Cu (space group Fm-3m), step along [001] on the (110) surface, unreconstructed, one layer high, from the vicinal (650) surface with terraces 13.9 Å wide / LDA on rescaled PBEsol geometries (remark: rough, as it depends on the slab's thickness; such dipoles came out smaller than the few measured ones) / step dipole per period along the edge (positive values lower the work function): 0.001 D
TiN (space group Fm-3m), open step edge running parallel to [11-2] on N-terminated (111) terraces, unreconstructed, one layer high, from the vicinal (375) surface with terraces 7.4 Å wide, second lowest-energy edge termination in PBEsol at midway chemical potentials, whose least coordinated atom is N with 2 neighbours, stoichiometric / LDA on rescaled PBEsol geometries (remark: such dipoles came out smaller than the few measured ones) / step dipole per period along the edge (positive values lower the work function): 0.736 D
Ag (space group Fm-3m), [1-10] step on the (110) surface, unreconstructed, one layer high, from the vicinal (7 7 -1) surface with terraces 14.2 Å wide / RPBE on rescaled PBEsol geometries (remark: rough, as it depends on the slab's thickness; such dipoles came out smaller than the few measured ones) / step dipole per period along the edge (positive values lower the work function): -0.010 D
RuAl (space group Pm-3m), [1-10] step on the (110) surface, unreconstructed, one layer high, from the vicinal (5 5 -1) surface with terraces 14.9 Å wide, lowest-energy edge termination in PBEsol at midway chemical potentials, whose least coordinated atom is Al with 7 neighbours, with 0.5 more Al atoms per period than the crystal and its terraces would have / PBEsol (remark: such dipoles came out smaller than the few measured ones) / step dipole per period along the edge (positive values lower the work function): 0.097 D
Ta (space group Im-3m), [1-10] step on the (110) surface, unreconstructed, one layer high, from the vicinal (5 5 -2) surface with terraces 8.2 Å wide / r2SCAN+rVV10 on rescaled PBEsol geometries (remark: run without spin, though a magnetic state lies lower; such dipoles came out smaller than the few measured ones) / step dipole per period along the edge (positive values lower the work function): 0.649 D
Ir (space group Fm-3m), type A step (close-packed edge, {100}-type riser) between (111) terraces, unreconstructed, one layer high, from the vicinal (557) surface with terraces 13.3 Å wide / RPBE on rescaled PBEsol geometries (remark: such dipoles came out smaller than the few measured ones) / step dipole per period along the edge (positive values lower the work function): 0.129 D
CoSi2, type A step (close-packed edge, {100}-type riser) between (111) terraces, fluorite structure, unreconstructed, terrace ending in a whole Si-Co-Si layer, one layer high, from the vicinal (112) surface with terraces 8.7 Å wide, lowest-energy edge termination in PBEsol at midway chemical potentials, whose least coordinated atom is Si with 5 neighbours, with 1 more Si atom per period than the crystal and its terraces would have / LDA on rescaled PBEsol geometries (remark: such dipoles came out smaller than the few measured ones) / step dipole per period along the edge (positive values lower the work function): 0.294 D
WSi2, [001] step on the (110) surface, C11b structure, unreconstructed, one layer high, from the vicinal (310) surface with terraces 4.5 Å wide / RPBE on rescaled PBEsol geometries (remark: such dipoles came out smaller than the few measured ones) / step dipole per period along the edge (positive values lower the work function): -0.401 D
Al (space group Fm-3m), B-steps, running along a close-packed direction with triangular microfacets, on the (111) surface, unreconstructed, one layer high, from the vicinal (221) surface with terraces 8.2 Å wide / LDA on rescaled PBEsol geometries (remark: rough, as it depends on the slab's thickness; such dipoles came out smaller than the few measured ones) / step dipole per period along the edge (positive values lower the work function): -0.004 D
NiSi2, A step (close-packed, with a square microfacet) on the (111) surface, fluorite structure, unreconstructed, terrace ending in a whole Si-Ni-Si layer, one layer high, from the vicinal (112) surface with terraces 8.8 Å wide, third lowest-energy edge termination in PBEsol at midway chemical potentials, whose least coordinated atom is Ni with 4 neighbours, with 1 fewer Si atom per period than the crystal and its terraces would have / LDA on rescaled PBEsol geometries (remark: rough, as it depends on the slab's thickness; such dipoles came out smaller than the few measured ones) / step dipole per period along the edge (positive values lower the work function): 0.006 D
W (space group Im-3m), [1-10] step on the (110) surface, unreconstructed, one layer high, from the vicinal (9 9 -2) surface with terraces 14.2 Å wide / RPBE on rescaled PBEsol geometries (remark: such dipoles came out smaller than the few measured ones) / step dipole per period along the edge (positive values lower the work function): 0.351 D
Ru (space group P6_3/mmc), [0001] step on the (10-10) surface, unreconstructed, terrace ending in a close pair of planes, one layer high, from the vicinal (4-1-30) surface with terraces 9.4 Å wide, lowest-energy edge termination in PBEsol, whose least coordinated atom is Ru with 7 neighbours / r2SCAN+rVV10 on rescaled PBEsol geometries (remark: run without spin, though a magnetic state lies lower; such dipoles came out smaller than the few measured ones) / step dipole per period along the edge (positive values lower the work function): 0.230 D
NiAl (space group Pm-3m), step along [011] on the Al-terminated (100) surface, unreconstructed, one layer high, from the vicinal (6 -1 1) surface with terraces 12.2 Å wide, third lowest-energy edge termination in PBEsol at midway chemical potentials, whose least coordinated atom is Al with 4 neighbours, with 1 more Al atom per period than the crystal and its terraces would have / PBEsol (remark: rough, as it depends on the slab's thickness; such dipoles came out smaller than the few measured ones) / step dipole per period along the edge (positive values lower the work function): -0.200 D
Mo (space group Im-3m), step along [010] on the (100) surface, unreconstructed, one layer high, from the vicinal (901) surface with terraces 14.1 Å wide / r2SCAN+rVV10 on rescaled PBEsol geometries (remark: rough, as it depends on the slab's thickness; such dipoles came out smaller than the few measured ones) / step dipole per period along the edge (positive values lower the work function): 0.002 D
MoSi2, [001] step on the (110) surface, C11b structure, unreconstructed, one layer high, from the vicinal (530) surface with terraces 9.0 Å wide / r2SCAN+rVV10 on rescaled PBEsol geometries (remark: such dipoles came out smaller than the few measured ones) / step dipole per period along the edge (positive values lower the work function): -0.739 D
Co (space group P63/mmc), close-packed steps (A and B in turn) on the (0001) surface, unreconstructed, one layer high, from the vicinal (01-18) surface with terraces 8.5 Å wide, mean of two alternating steps / RPBE on rescaled PBEsol geometries (remark: such dipoles came out smaller than the few measured ones) / step dipole per period along the edge (positive values lower the work function): 0.180 D
Rh (space group Fm-3m), type A step (close-packed edge, {100}-type riser) between (111) terraces, unreconstructed, one layer high, from the vicinal (112) surface with terraces 6.2 Å wide / PBEsol (remark: such dipoles came out smaller than the few measured ones) / step dipole per period along the edge (positive values lower the work function): 0.142 D
Pb (space group Fm-3m), [011] step on the (100) surface, unreconstructed, one layer high, from the vicinal (9 -1 1) surface with terraces 15.7 Å wide / LDA on rescaled PBEsol geometries (remark: rough, as it depends on the slab's thickness; such dipoles came out smaller than the few measured ones) / step dipole per period along the edge (positive values lower the work function): 0.030 D